CoPt2Cu [P4/mmm, tetragonal] by HSE → theoretical bandgap 0.0 eV
PbTaSbO6 [P-31c] by r²SCAN → theoretical bandgap 2.2 eV